First-principles data

We ran GGA-PBEsol on Sn at the Sb position in Bi₂SbSr₄ (I4̄2d) (1 of 4 replaced) and found that its substitution energy is 1.17 eV. When the (001) face of CoNi₄ (I4/m) (slab thickness = 6.9 Å) is calculated with mBEEF (remark: doubtful: it includes the strain energy of another functional's geometry), the surface energy is 2.12 J/m². When As at the Se position in HNaSe (Ama2) (1 of 16 replaced) is calculated with M08-SO, the theoretical widest gap near the Fermi level is 3.947 eV, the theoretical gap between filled and empty levels is 3.947 eV, the net spin moment of the cell is 1 μB and the largest spin moment on one atom is 0.396 μB. We ran PBEsol+DMFT on the (001) surface of CoNi2Se4 (C2/m) (5.3 Å film) and found that its theoretical band gap is 0.00 eV. When BaSrLaTaO6 (Cm) is calculated with MACE-MPA-0+D3(BJ) (machine-learned potential), the formation energy is -3.33 eV per atom. We ran r2SCAN+SOC on Ge at the Al position in Al₂Y₃Zn₉ (C2/m) (1 of 4 replaced) (remark: doubtful: it includes the strain energy of another functional's geometry) and found that its substitution energy is 0.12 eV. We ran SevenNet-0 (machine-learned potential) on Ga at the Zn position (site 2 of 4) in Hf₃VZn₈ (Cm) (1 of 24 replaced) and found that its substitution energy is -0.47 eV. When a 2D sheet of ClFeO₄W (P4/nmm) (2-layer stack) is calculated with r²SCAN (remark: not the ground state), the electron affinity is 6.65 eV.